[DFT (PBEsol)] BaZrAg2Sb4 [P4mm], W substituting for Zr, 1 in 4 (remark: doubtful: it includes the strain energy of another functional's geometry): energy of substitution = 4.46 eV
[AM05] D019 Cd3Mg, Pb at the Cd position, 1 out of 18 (remark: doubtful: it includes the strain energy of another functional's geometry): energy of substitution = 0.49 eV
[PBEsol+D3(BJ)] GaAl3P2As2 [Pm], Pb substituting for Ga, 1 in 4 (remark: doubtful: it includes the strain energy of another functional's geometry): energy of substitution = 1.73 eV
[PET-OMat-S (machine-learned potential)] Zn4BeMgSe6 [No. 156], In at the Zn position (site 1 of 4), 1 out of 12: energy of substitution = 1.10 eV
[DFT (PBE)] InTl [No. 166], Cd at the Tl position, 1 out of 16 (remark: doubtful): energy of substitution = -0.05 eV
[DFT (PBE)] RhLi4H4 [No. 87], O at the H position, 1 out of 16 (remark: doubtful: it includes the strain energy of another functional's geometry): energy of substitution = -3.60 eV
[MACE-MPA-0 (machine-learned potential)] In2ScYN4 [No. 47], Mg at the Y position, 1 out of 4: energy of substitution = 2.07 eV
[DFT (PBEsol)] silicon carbide [No. 36], N at the C position (site 1 of 2), +2% (11-20) epitaxial strain, dopant fraction 1/16: energy of substitution = -0.20 eV
[DFT (PBEsol)] Ag3Sb [Pmm2], Zn substituting for Ag (site 3 of 3), 1 in 24 (remark: doubtful: it includes the strain energy of another functional's geometry): energy of substitution = 0.06 eV
[r2SCAN+rVV10] PbFCl [No. 59], Se at the F position, -2% (100) epitaxial strain, dopant fraction 1/8 (remark: doubtful: it includes the strain energy of another functional's geometry): energy of substitution = 5.92 eV
[DFT (r2SCAN)] Ta2Ag2S3Te3 [No. 38], Cd at the Ag position, 1 out of 6 (remark: doubtful: it includes the strain energy of another functional's geometry): energy of substitution = -0.18 eV
[DFT (PBEsol)] InScN2 [No. 166], Hf at the Sc position, 1 out of 7 (remark: doubtful): energy of substitution = 0.85 eV
[MACE-MPA-0 (machine-learned potential)] wollastonite (calcium metasilicate) [No. 2], Ga at the Si position (site 2 of 3), 1 out of 6: energy of substitution = 4.89 eV
[MACE-MPA-0 (machine-learned potential)] zincblende cadmium telluride [No. 216], Bi at the Te position, 1 out of 16: energy of substitution = 1.33 eV
[PET-OMat-S (machine-learned potential)] R8 Si [R-3], Ge substituting for Si (site 2 of 2), 1 in 32: energy of substitution = 0.21 eV
[DFT (PBE)] HgZn2S2Se [P3m1], Te substituting for Se (next to 4 Hg), 1 in 6: energy of substitution = 0.41 eV
[DFT (PBEsol)] lithium iron nitride [No. 15], Ag at the Li position (next to 2 Fe, 4 Li and 4 N), 1 out of 12 (remark: doubtful: it includes the strain energy of another functional's geometry): energy of substitution = 3.24 eV
[SevenNet-l3i5 (machine-learned potential)] Mn2CsP2 [No. 139], Se at the P position, 1 out of 10: energy of substitution = -0.20 eV
[PET-OMAD-S (machine-learned potential)] SnGe [No. 186], As at the Ge position, 1 out of 18: energy of substitution = -0.11 eV
[MACE-MPA-0+D3(BJ) (machine-learned potential)] MoW3Se6Te2 [No. 156], Sb at the Te position (site 2 of 2), 1 out of 8: energy of substitution = 0.12 eV
[DFT (PBEsol)] silver indium telluride [No. 166], Hg at the In position, 1 out of 7: energy of substitution = 0.61 eV
[DFT (PBEsol)] BTaO4 [I41/amd], Cd substituting for B, 1 in 6: energy of substitution = 9.17 eV
[r2SCAN+D3(BJ)-ATM] trirutile magnesium antimonate, F at the O position (site 1 of 2), 1 out of 24: energy of substitution = 0.43 eV
[DFT (PBEsol)] alpha-aluminium fluoride, Si at the Al position, 1 out of 8: energy of substitution = 5.65 eV